Relaxed structures from a DFT study of these cases:
- bis(acetylacetonato)dicarbonylruthenium adsorbed on bare Mo(110)
- the reaction Ru(acac)2(CO)2 → Ru(acac)(CO)2* + acac* (Ru(acac)2(CO)2 = bis(acetylacetonato)dicarbonylruthenium) on bare Mo(110)
- the reaction Ru(acac)2(CO)2 → C12H13O6Ru* + H* (by C-H scission; Ru(acac)2(CO)2 = bis(acetylacetonato)dicarbonylruthenium) on bare Mo(110)

They can include metastable forms and reference structures, such as a clean host or a free molecule. Learned potentials proposed many of the starting structures, and made any amorphous part.

A slab (C12H14Mo88O6Ru), relaxed in r2SCAN+rVV10 with the first 44 atoms held:
121
Lattice="12.9631 0 0 -6.1003 11.8623 0 0 0 30" pbc="T T F"
Mo 6.482 0 6
Mo 9.15 0.539 6
Mo 11.819 1.078 6
Mo 1.525 1.618 6
Mo 4.194 2.157 6
Mo 6.863 2.696 6
Mo 9.532 3.235 6
Mo -0.762 3.774 6
Mo 1.906 4.314 6
Mo 4.575 4.853 6
Mo 7.244 5.392 6
Mo -3.05 5.931 6
Mo -0.381 6.47 6
Mo 2.288 7.01 6
Mo 4.956 7.549 6
Mo 7.625 8.088 6
Mo -2.669 8.627 6
Mo 0 9.166 6
Mo 2.669 9.706 6
Mo 5.338 10.245 6
Mo -4.956 10.784 6
Mo -2.288 11.323 6
Mo 0 0 8.223
Mo 2.669 0.539 8.223
Mo 5.338 1.078 8.223
Mo 8.007 1.618 8.223
Mo 10.676 2.157 8.223
Mo 0.381 2.696 8.223
Mo 3.05 3.235 8.223
Mo 5.719 3.774 8.223
Mo 8.388 4.314 8.223
Mo -1.906 4.853 8.223
Mo 0.763 5.392 8.223
Mo 3.431 5.931 8.223
Mo 6.1 6.47 8.223
Mo 8.769 7.01 8.223
Mo -1.525 7.549 8.223
Mo 1.144 8.088 8.223
Mo 3.813 8.627 8.223
Mo 6.482 9.166 8.223
Mo -3.813 9.706 8.223
Mo -1.144 10.245 8.223
Mo 1.525 10.784 8.223
Mo 4.194 11.323 8.223
Mo 6.462 0.023 10.423
Mo 4.183 2.157 10.434
Mo 7.285 5.375 10.442
Mo 4.988 7.513 10.377
Mo -2.669 8.603 10.42
Mo 2.646 9.745 10.408
Mo 9.148 0.544 10.456
Mo 11.8 1.076 10.47
Mo 1.524 1.618 10.456
Mo 6.867 2.702 10.457
Mo 9.542 3.232 10.468
Mo -0.754 3.786 10.457
Mo 1.914 4.331 10.456
Mo 4.577 4.849 10.468
Mo -3.042 5.923 10.455
Mo -0.371 6.478 10.455
Mo 2.264 7 10.453
Mo 7.641 8.09 10.462
Mo 0.005 9.179 10.471
Mo 5.337 10.249 10.515
Mo -4.979 10.79 10.476
Mo -2.296 11.31 10.468
Mo 3.781 8.529 12.449
Mo 0.082 0.085 12.631
Mo 2.768 0.622 12.591
Mo 5.361 1.06 12.584
Mo 8.025 1.592 12.574
Mo 10.681 2.158 12.586
Mo 0.401 2.682 12.579
Mo 3.063 3.236 12.608
Mo 5.737 3.717 12.55
Mo 8.398 4.349 12.585
Mo -1.907 4.884 12.574
Mo 0.811 5.45 12.611
Mo 6.12 6.504 12.61
Mo -1.502 7.57 12.551
Mo -1.181 10.277 12.556
Mo 1.582 10.822 12.634
Mo 3.42 5.84 12.706
Mo 8.685 7.046 12.677
Mo 1.048 8.075 12.721
Mo 6.392 9.126 12.679
Mo -3.784 9.66 12.718
Mo 4.189 11.313 12.868
C 2.857 9.729 13.972
O 7.478 10.429 14.005
C 4.742 7.556 14.052
O 4.829 6.305 14.421
O 1.61 9.458 14.374
Ru 4.66 9.403 14.736
C -4.266 10.107 14.703
C -4.241 8.634 14.898
O 4.861 11.517 14.986
H 9.977 2.167 15.059
H -3.296 8.263 15.293
H 2.187 0.241 15.401
H 11.701 2.093 15.474
C 7.573 8.065 15.602
C 10.699 1.839 15.834
O 6.508 8.686 15.812
C -3.911 11.073 15.78
H 8.633 6.198 15.93
C 10.576 0.366 16.01
H 6.855 6.118 16.092
H -2.909 10.855 16.152
C 7.743 6.726 16.271
H -4.625 11.009 16.61
H 10.479 2.396 16.742
O 3.916 9.333 16.718
C 3.989 11.686 17.18
H 7.81 6.897 17.35
C 3.72 10.319 17.471
H 9.843 0.529 17.963
C 3.099 10.016 18.808
H 2.04 10.285 18.778
H 3.182 8.953 19.019
H 3.564 10.599 19.603
